DFT results

- Mg2Mn2SiGe (space group Imma): r2SCAN (remark: not the ground state) volume 17.0 Å³/atom
- Ni2AuSn2 (space group P3m1), 3 GPa: HSE06 volume 16.4 Å³/atom